First-principles data

[B2GP-PLYP-D3(BJ)//ωB97X-D3(BJ)] gas-phase bond fission of SiH3O yielding Si(O)H2 + H, parent molecule: siloxy radical (remark: not checked against measurements): bond dissociation energy at 0 K = 1.14 eV
[RPBE//rev-vdW-DF2] Co(acac)3 adsorbed on Co/Si-terminated CoSi(100), acac: acetylacetonate (remark: the same calculation in rev-vdW-DF2 missed its lab check): adsorption energy (negative if bound) = 0.79 eV, formation energy (against Co(s), CH4(g), H2O(g) and H2(g)) = 19.94 eV